Calculated properties

According to PBEsol, MoMnFeAl (space group P4mm) has a computed bandgap energy of 0.00 eV.